Simulation summary

1. Sn₂Ge₃S₂Te₃ (Cm, No. 8), under uniaxial strain of +0.5% in the [100] direction: PBEsol cell volume per atom 25.3 Å^3/atom
2. Sc₃Co (P6₃/mmc, No. 194): r2SCAN+rVV10 cell volume per atom 19.0 Å^3/atom
3. AgHfPd (P4/nmm, No. 129): SevenNet-l3i5 (machine-learned potential) cell volume per atom 18.5 Å^3/atom
4. Hf₂TiSe₃S₃ (P1, No. 1), external pressure of 1.5 GPa: rVV10 cell volume per atom 22.4 Å^3/atom